DFT results

Q: What does DFT (r2SCAN) give for Al at the coincidence-site-lattice (CSL) interface of Cu(111) and trigonal Ta₂N(0001) with Ta termination (lowest-energy site, one solute atom per 0.72 nm², 13:9 surface unit cell match, twist angle 13.9°, Ta₂N strain -1.2% and -1.2%) (remark: an idealized interface, with no sites tried inside the Ta2N)?
A: The shortest Al-Cu distance from the solute is 2.39 Å, the shortest Al-Ta distance from the solute is 2.76 Å and the Voronoi volume of the Al solute is 12.8 Å³.